Simulation summary

When the F_O-Nb_Zr complex in baddeleyite (zirconium(IV) oxide) (charge +1, spin 1/2, on the O site with 3 Zr at a mean 2.09 Å, about C1 symmetry, nucleus: Zr with 7 O at 2.05 to 2.26 Å, 3.4 Å from the atom with the most spin) is calculated with r2SCAN on HSE06 geometries (remark: hardly checked against measurements for such a metal; the isotropic part is numerically unsure by about 3 MHz; the isotropic part lacks core polarization; in a test radical the isotropic part was over 25% off the all-electron value), the ⁹¹Zr Fermi contact term A_iso is -9.86 MHz.

When the Ga_Hf-W_Hf complex in ordered Hf0.5Zr0.5O2 [Pc, No. 7] (polar orthorhombic phase, Hf and Zr in alternate (001) planes, charge 0, spin 1/2, about C1 symmetry, nucleus: Zr with 7 O at 2.02 to 2.32 Å, 3.46 Å from the atom with the most spin) is calculated with HSE06 (remark: hardly checked against measurements for such a metal; the isotropic part is numerically unsure by about 3 MHz; the isotropic part lacks core polarization), the ⁹¹Zr Fermi contact term A_iso is -10.5 MHz.